[hybrid DFT (HSE06)] MnCo2In (Fm-3m) (remark: doubtful): average volume per atom = 15.5 Å³/atom
[hybrid DFT (HSE06)] gamma-CsPbI3 (Pnma, No. 62), biaxially strained by +1% in the (001) plane (remark: without LO-TO splitting): highest optical phonon frequency at Γ = 114 cm-1